First-principles data

Formula; Space group; Case; Theory; Remark; Result
(001)-oriented Al3Fe4 surface; #139; -; RPBE; -; "adsorption energy of COOH by RPBE -1.11 eV; adsorption energy of HCOO by RPBE -2.52 eV; adsorption energy of COOH less that of HCOO by RPBE 1.406 eV"
(130)-oriented In2CuCa surface; #63; slab: large; RPBE; -; "adsorption energy of COOH by RPBE -0.99 eV; adsorption energy of HCOO by RPBE -2.39 eV; adsorption energy of COOH less that of HCOO by RPBE 1.401 eV"
(101)-oriented Sn4Fe surface; #123; -; RPBE; -; "adsorption energy of COOH by RPBE -0.39 eV; adsorption energy of HCOO by RPBE -0.90 eV; adsorption energy of COOH less that of HCOO by RPBE 0.512 eV"
(51-1)-oriented Al2Fe8Si surface; #12; -; RPBE; -; "adsorption energy of COOH by RPBE -0.96 eV; adsorption energy of HCOO by RPBE -1.33 eV; adsorption energy of COOH less that of HCOO by RPBE 0.366 eV"
(010)-oriented InZn2Sb5 surface; #8; -; RPBE; -; adsorption energy of COOH by RPBE 0.02 eV
(111)-oriented ZnNi3La2 surface; #69; -; RPBE; -; "adsorption energy of COOH by RPBE -1.60 eV; adsorption energy of HCOO by RPBE -2.76 eV; adsorption energy of COOH less that of HCOO by RPBE 1.154 eV"
gold diantimonide (AuSb2); #15; -; RPBE; relaxed again to an a axis 6% longer than its try's; "adsorption energy of COOH by RPBE 0.01 eV; adsorption energy of HCOO by RPBE -0.46 eV; adsorption energy of COOH less that of HCOO by RPBE 0.468 eV"
YCd2Sn; P4/mmm; (001) surface, slab: large; RPBE; -; "adsorption energy of COOH by RPBE -1.02 eV; adsorption energy of HCOO by RPBE -2.82 eV; adsorption energy of COOH less that of HCOO by RPBE 1.806 eV"